Calculated properties

| Formula | Symmetry | Case | Method | Remark | Result |
|---|---|---|---|---|---|
| gas-phase reaction Al(CH3)3 + B(OH)(OSiH3)2 → Al(OB(OSiH3)2)(CH3)2 + CH4 | - | second reactant: a molecular model of boron's hydroxyl; surface modeled: silica | PW6B95-D3(BJ)//ωB97X-D3(BJ) | not checked against measurements | activation enthalpy at 298 K (from separated reactants, singlet path) -13.5 kJ/mol |
| near-interface N vacancy in SiO2/GaN(1-100) | - | in GaN, 4.4 Å from interface 2, bonded to 4 Ga atoms | r²SCAN | one site in one model; the same calculation in HSE06 missed its lab check | transition level above valence band of GaN (+1/0) 2.31 eV |
| Ti5Si3 | P63/mcm | - | r²SCAN + spin-orbit coupling | not checked against measurements | product ρλ of resistivity and mean free path (constant mean free path, along a) 26.9 ×10⁻¹⁶ Ω m²; product ρλ of resistivity and mean free path (constant mean free path, along c) 16.3 ×10⁻¹⁶ Ω m²; product ρλ of resistivity and mean free path (constant mean free path, averaged over directions) 22.1 ×10⁻¹⁶ Ω m² |
| CH2CHNH2 adsorbed on NiAl(110) exposing both Al and Ni atoms | - | - | detailed balance with unit sticking on optB88-vdW//rev-vdW-DF2 | the same calculation in rev-vdW-DF2 missed its lab check on binding energies | log10 of the desorption rate constant in s⁻¹ (200 °C) 10.0; log10 of the desorption rate constant in s⁻¹ (300 °C) 11.3; log10 of the desorption rate constant in s⁻¹ (400 °C) 12.3 |
| homonuclear pair of neutral rubidium atoms in isolation | - | b = 0 trajectory on the lowest electronic state found, as a function of relative translational energy | scalar-relativistic PBE0 | not checked against measurements | distance of closest approach (at 1 eV) 2.673 Å; distance of closest approach (at 3 eV) 2.310 Å; distance of closest approach (at 10 eV) 1.918 Å; distance of closest approach (at 30 eV) 1.568 Å; distance of closest approach (at 100 eV) 1.197 Å; distance of closest approach (at 300 eV) 0.892 Å |
| gas-phase dissociative attachment (e + SbO(OH) → OH + SbO⁻) | - | - | r²SCAN-D4//ωB97X-D3(BJ) | not checked against measurements | thermochemical threshold energy at 0 K 1.99 eV |
| Tl substituting for Au at the Σ7 (321)[-111] symmetric tilt grain boundary in fcc Au | - | one Tl atom per 0.32 nm² of GB area, tension normal to the GB at 0 K, lateral lattice parameters fixed, 44-site bicrystal, minimum width 5.1 Å, GB spacing 12 Å | RPBE | not checked against measurements; the boundary with Tl gave way in part first, so it may depend much on the loading steps | change in the ideal tensile strength from the clean boundary's -42.7 % |
| NbC (niobium monocarbide) | No. 225 | Ru diffusion via vacancies, C-substitutional, in a pair with V_C, rich limits at Δμi = 0 or zero vacancy formation energy, whichever is reached first, without other compounds | optB86b-vdW on r²SCAN geometries | the same calculation in r2SCAN missed its lab check; diffusion in real samples may be far faster | activation energy of diffusion with equilibrium vacancies (Nb-rich) 2.39 eV; activation energy of diffusion with equilibrium vacancies (C-rich) 2.52 eV |
| non-crystalline Si3N4 functionalized with NH2 at 4.3 groups/nm² and NH at 4.3 groups/nm² | - | C atom (in C7H6O; bonded to 3 C) of reacted benzaldehyde (inserted into a surface Si-N bond), areal coverage of 0.86 per square nanometer | r²SCAN+rVV10 | one small patch, and a learned potential made the glass; the surface is metastable, as it has a lower form; other products may be lower | shortest bond length C-C 1.39 Å; longest bond length C-C 1.51 Å; height above the adsorbate-free surface's top heavy atom 0.7 Å |
| adsorbed RuCl2(CO)3 + adsorbed Al → adsorbed RuCl(CO)3 + adsorbed AlCl on Al-terminated RuAl(100) | - | - | rev-vdW-DF2 | this method missed its lab check; a lower minimum lies just before the saddle; the top lies below the separated reactants or products | activation barrier from the separately adsorbed reactants -0.10 eV |
| gaseous Ni(CNMe) | - | name: (methyl isocyanide)nickel | ωB97M-V//ωB97X-D3(BJ) | not checked against measurements; unsure, as CCSD(T) disagrees | adiabatic ionization energy 5.70 eV |
| aqueous equilibrium [Ce(H2O)8]³⁺ + C10H12N2O8⁴⁻ ⇌ [Ce(C10H12N2O8)(H2O)2]⁻ + 6 H2O | - | ligand, in any protonation state: ethylenediaminetetraacetate | r²SCAN-D4/SMD//B3LYP-D4 with no outer waters | the same calculation in ωB97M-V/SMD missed its lab check; the method's mean absolute error on like measurements is 8.8 log units; Ce's f orbital was held fixed, which can move it by several kJ/mol | log10 of the binding constant at 25 °C 43.0 |
| gaseous TeO2 | - | name: tellurium dioxide | ωB97M-V//ωB97X-D3(BJ) | - | O 2p share of the orbital emptied by vertical ionization 90 %; Te 5s share of the orbital emptied by vertical ionization 4 %; root-mean-square radius of the orbital emptied by vertical ionization 1.4 Å |
| bare W(110) | - | reaction [C4H11O3Si]H* + HfCl4 → [C4H11O3Si]HfCl3* + HCl at a full inhibitor layer of butyltrihydroxysilane (bound by Si(nBu)(OH)3 → SiC4H11O3* + ½ H2; 5.4 per nm²), 1.48 nm² cell | rev-vdW-DF2//r²SCAN+rVV10 | not checked against measurements; a product has no bond to the surface, and might desorb; the separated products may be too high | reaction energy (from the separated reactants to the separated products) 1.08 eV |
| Ruddlesden-Popper-type Ba2HfO4 | - | stress-free, space group I4/mmm, the ideal Ruddlesden-Popper cell's axes a ≤ b, single domain at 0 K and fixed strain | LDA | not checked against measurements | permittivity between fields of ±1 MV/cm (along b) 40.5; polarization induced by 1 MV/cm (along b) 3.50 μC/cm²; energy density stored at 1 MV/cm (along b) 1.74 J/cm³ |
| adsorbed SiF2N(CH3)2 on Si-terminated Mo3Si(110) | - | - | rev-vdW-DF2 | - | net Bader charge on the adsorbate -0.47 e; work function change on adsorption (one adsorbate per 1.35 nm²) -0.15 eV; highest harmonic wavenumber of the adsorbate 3025 cm-1 |
| bare Ru(0001) versus amorphous SiO2 with 4.1 OH per nm² | - | initial uptake of (benzene)(1,3-cyclohexadiene)ruthenium after the inhibitor bis(dimethylamino)dimethylsilane (100 Pa; a layer with a one-molecule gap in each cell wherever it stays), precursor at 10 Pa | transition-state theory on r²SCAN+rVV10 (no better than guessing on published processes) | this method missed its lab check on sticking probabilities; first steps on ideal surfaces, not a film's selectivity; one patch of a glass that a learned potential made; the limits are for a further step that takes 1 s or no time; the slab has a lower form; this approach missed its lab check on selectivity; uptake on Ru(0001) may be too high; uptake on SiO2 is rough | lower limit of log10 of the uptake rate on Ru(0001) over that on SiO2 (350 °C) 14.9; upper limit of log10 of the uptake rate on Ru(0001) over that on SiO2 (350 °C) 17.4 |
| gas-phase dissociative ionization e⁻ + Ga(CH2tBu)Cl2 → GaCl2 + CH2tBu⁺ (rearranged) + 2 e⁻ | - | - | r²SCAN-D4//ωB97X-D3(BJ) | not checked against measurements | thermochemical threshold energy at 0 K 9.36 eV |
| germanium-I | - | H at an interstitial site paired with O at an interstitial site, at the measured lattice, charge +1, atom: Ge with 1 O at 1.91 Å and 3 Ge at 2.42 to 2.44 Å, 1.9 Å from the defect | r²SCAN ΔSCF | such values missed their lab check; one k-point can split like atoms by about 0.3 eV | initial-state part of the Ge 2p shift (relative to the perfect crystal) 0.65 eV; final-state (screening) part of the Ge 2p shift (relative to the perfect crystal) 0.18 eV |
| one Bi atom on defect-free freestanding single-layer GaSe | - | - | RPBE on r²SCAN+rVV10 geometries | not checked against measurements; assumes that the spin changes freely | barrier to pass through the sheet from where it lands 2.62 eV |
| perovskite compound NdGaO3 | - | unstressed Pnma phase | r²SCAN+rVV10 | not checked against measurements; 4f levels left out | share of O in the valence band edge 0.93; share of Nd in the valence band edge 0.06; share of Ga in the conduction band edge 0.70; share of O in the conduction band edge 0.26 |
| Al-doped ferroelectric orthorhombic ZrO2 (Pca2_1, 12.5% of cation sites) with charge-compensating vacancies on 3.12% of the O sites and the dopants successively filling adjacent cation planes perpendicular to the a axis | - | variable-cell relaxation to zero stress, Zr28Al4O62 supercell | r²SCAN+rVV10 | the polar phase is strongly distorted | mean Born effective charge of Al 3.32 e; mean Born effective charge of Zr 5.29 e; mean Born effective charge of O -2.60 e |
| gaseous Mo(CO)3(PF3)⁺ | - | doublet, cation of: tricarbonyl(trifluorophosphine)molybdenum | ωB97X-D3(BJ) | - | Hirshfeld charge on the Mo atom 0.54 e; least positive Hirshfeld charge on one carbonyl ligand 0.05 e; most positive Hirshfeld charge on one carbonyl ligand 0.09 e; Hirshfeld charge on the trifluorophosphine ligand 0.22 e; Hirshfeld spin population on the Mo atom 0.77; lowest Hirshfeld spin population on one carbonyl ligand 0.03 |
| gaseous RhCl(PF3)2 | - | 10 Pa partial pressure, N2 buffer gas at 100 Pa | PBE0-D3(BJ) | not checked against measurements | log10 of the equilibrium fraction of formula units that are monomers (100 °C) -8.8; log10 of the equilibrium fraction of formula units that are monomers (200 °C) -5.5; log10 of the equilibrium fraction of formula units that are monomers (300 °C) -3.3; log10 of the equilibrium fraction of formula units that are monomers (400 °C) -1.7 |
| cleavage of hydrogen from surface-bound SiH3OCH3, with SiH2OCH3 and H both staying adsorbed, on NbSi2(10-12) terminated by silicon | - | - | optB88-vdW//rev-vdW-DF2 | the same calculation in rev-vdW-DF2 missed its lab check | activation barrier from the adsorbed reactant 0.04 eV; energy of the transition state relative to the gas-phase reactant -0.96 eV |
| the aqueous equilibrium [Cd(H2O)7]²⁺ + C2H3O2⁻ ⇌ [Cd(C2H3O2)(H2O)5]⁺ + 2 H2O | - | ligand, in any protonation state: acetate | PBE0-D3(BJ)/SMD//B3LYP-D4 with 12 explicit outer waters | the same calculation in ωB97M-V/SMD missed its lab check; the method's mean absolute error on like measurements is 2.2 log units | log10 of the binding constant at 25 °C 5.0 |
| gaseous MoBr(CO)2 | - | name: bromodicarbonylmolybdenum | ωB97M-V//ωB97X-D3(BJ) | a ground state's spin is unsure | electronic energy of the doublet relative to the quartet 0.15 eV |
| Mo on Si's site in a stack of amorphous SiO2 between Mo(110) electrodes with 1.8 more O per nm² | - | z = 2.4 Å from the electrode's outer plane, interface 1, 4 O coordination, 8.9×10¹³ cm⁻² | r²SCAN | one site in one model; includes another atom's leaving its site; includes a wider rearrangement of the stack; not checked against measurements | formation energy at the electrode's Fermi level (against bcc Mo and Si) 2.22 eV |
| CH3C(C)C(CH)O on Ru(0001) | - | - | rev-vdW-DF2 | this method missed its lab check | formation energy (against CH4(g), H2O(g) and H2(g)) 4.47 eV |
| freestanding (100) film of orthorhombic TiO2 (brookite, space group Pbca) with a thickness of 6 cation layers | - | Miller indices referred to a 9.2 × 5.4 × 5.1 Å cell, 3 H2O adsorbed per 28 Å² surface cell on each side | r²SCAN+rVV10 | not checked against measurements | mean bond length in cation layer 1 (counted from the surface, mean of both faces) 1.920 Å; mean bond length in cation layer 2 (counted from the surface, mean of both faces) 1.944 Å; mean bond length in cation layer 3 (counted from the surface, mean of both faces) 1.944 Å |
| H-covered Si(001)-2×1 | - | reaction SiH4(g) + H* → SiH3* + H2(g) (exchange with a surface group; the two bonds swap partners) at a surface Ge atom next to Ge, 2.36 nm² cell | r²SCAN+rVV10 | - | Si-Ge distance at the transition state (a bond that the reaction forms) 2.73 Å; H-H distance at the transition state (a bond that the reaction forms) 1.11 Å; Si-H distance at the transition state (a bond that the reaction breaks) 1.68 Å; Ge-H distance at the transition state (a bond that the reaction breaks) 1.94 Å; lower bound on the transition state's imaginary frequency 1322 cm-1 |
| SiC (silicon carbide) | No. 186 | Si vacancy at the Si core of the Frank partial of vacancy type, 4H polytype, b = 1/4[0001], ξ along ⟨11-20⟩, faulted (0001) plane, lowest-energy core among those searched, 12.3 Å line length per defect | HSE06 on r²SCAN geometries | not checked against measurements; a neighbour fills the vacancy at the core or in the bulk | transition level above the bulk valence band (+1/-1, in the bulk) 2.05 eV; transition level above the bulk valence band (-1/-2, in the bulk) 2.41 eV; transition level above the bulk valence band (-2/-3, in the bulk) 2.68 eV |